r2SCAN with HSE06 band edges + a hydrogenic model with r2SCAN's band mass predicts that Ge_In in ZnInGaO₄ (R3m) (remark: the host's gap may be too narrow; this method missed its lab check) has a (+/0) CTL above the VBM of 3.00 eV and a (+/0) CTL below the CBM of 0.03 eV.
HISS predicts that the N_Si-V_Si complex in diamond cubic Si (Fd3̄m) (spin-polarized, total moment 0 μB at charge state +1 and 1 μB at charge state 0) (remark: this method missed its lab check) has a (+/0) CTL above the VBM of 0.33 eV and a (+/0) CTL below the CBM of 1.09 eV.
hybrid DFT (HSE06) predicts that Ta substitution at W paired with a neighbouring H adatom, free-standing 2D 2H-WS₂ (remark: the same atoms are lower as another defect; a charge is only barely stable; such values missed their lab check) has a (0/-) CTL above the VBM of 2.34 eV, a (0/-) CTL below the CBM of 0.02 eV and an ε(0/-1) vs. vacuum of -3.77 eV.
hybrid DFT (HSE06) predicts that Os on Si's site in 4H-SiC (P63mc) (in its lowest form at each charge) (remark: its two charges lie on unlike sites or axes; not checked against measurements) has a (+/0) CTL above the VBM of 1.04 eV, a pressure coefficient of the (+1/0) charge transition level with respect to the valence band edge of 3 meV/GPa and a d(EC − ET)/dp, +1/0 level of -1 meV/GPa.
r2SCAN+rVV10 with HSE06 band edges + a hydrogenic model with r2SCAN's band mass gives Ge_In in zinc-blende InSb (F4̄3m) (remark: an unsure finite-size correction; spin-orbit coupling matters here, and is left out; this method missed its lab check) a (+/0) CTL above the VBM of 0.36 eV and a (+/0) CTL below the CBM of 0.00 eV.
hybrid DFT (HSE06) predicts that Mg_Zr in ordered Hf₀.₅Zr₀.₅O₂ (P2₁) (ordered alloy) (remark: the host's gap may be too narrow) has a (0/2-) CTL above the VBM of 1.39 eV and a (0/2-) CTL below the CBM of 4.35 eV.
DD-RSH-CAM predicts that Mgᵢ in 2H-WSe₂ (remark: a lower state may be missing; a less sure level; this method missed its lab check) has a (2+/+) CTL above the VBM of 1.02 eV and a (2+/+) CTL below the CBM of 0.49 eV.
hybrid DFT (HSE06) gives Na on Ba's site in tetragonal BaTiO3 (P4mm) (remark: the perfect host is probably unstable at 0 K; the host's gap is unsure; not checked against measurements) a (+/-) CTL above the VBM of 0.61 eV and a (+/-) CTL below the CBM of 2.75 eV.
HISS gives Sb_Al in α-Al₂O₃ (spin-polarized, total moment 1 μB at charge state +1 and 0 μB at charge state 0) (remark: one charge is never the lowest (negative U); this method missed its lab check) a (+/0) CTL above the VBM of 4.77 eV and a (+/0) CTL below the CBM of 4.68 eV.
hybrid DFT (HSE06) predicts that I_S in molybdenite (MoS₂) (P6₃/mmc) (remark: this method missed its lab check) has a (+/0) CTL above the VBM of 0.93 eV and a (+/0) CTL below the CBM of 0.51 eV.
rev-vdW-DF2 predicts that free-standing 2H-MoSe₂ monolayer containing Zr_Mo beside V_Se (remark: such values missed their lab check) has a (-/2-) CTL above the VBM of 1.29 eV, a (-/2-) CTL below the CBM of 0.20 eV and an ε(-1/-2) vs. vacuum of -4.24 eV.
G0W0 from r2SCAN + r2SCAN+rVV10 relaxation energies gives Cᵢ in α-Bi₂Te₃ (remark: a lower state may be missing; spin-orbit coupling matters here, and is left out; a charge may not be stable; not converged with the cell's size; not checked against measurements) a (4+/3+) CTL above the VBM of 0.18 eV and a (3+/2+) CTL above the VBM of 0.13 eV.
r2SCAN+rVV10 with HSE06 band edges + a hydrogenic model with r2SCAN's band mass predicts that Nb_Sn in romarchite (SnO) (remark: an unsure finite-size correction; less sure for a partly filled d or f shell; this method missed its lab check) has a (+/0) CTL above the VBM of 0.26 eV and a (+/0) CTL below the CBM of 0.01 eV.
r2SCAN with HSE06 band edges gives W_Zr in Pb₂ZrTiO₆ (R3m) (remark: spin-orbit coupling matters here, and is left out; less sure for a partly filled d or f shell; a charge may not be stable; the host's gap is unsure) a (2+/+) CTL above the VBM of 2.96 eV, a (2+/+) CTL below the CBM of 0.92 eV, a (+/0) CTL above the VBM of 3.11 eV and a (+/0) CTL below the CBM of 0.77 eV.
HSE06 + a hydrogenic model with r2SCAN's band mass predicts that C_P in 3C-GaP (remark: not checked against measurements) has a (0/-) CTL above the VBM of 0.06 eV and a (0/-) CTL below the CBM of 2.20 eV. As measured, GaP (F-43m) has a defect level above the valence band of 54 meV (for C, acceptor, P site) and a defect level above the valence band of 0.054 eV (for C, acceptor).
r2SCAN+rVV10 with HSE06 band edges gives Sb_Se in 3R-InSe (at the 3a Wyckoff position with 3 In nearest neighbours, average distance 2.65 Å) (remark: this method missed its lab check) a (0/-) CTL above the VBM of 0.15 eV and a (0/-) CTL below the CBM of 1.00 eV.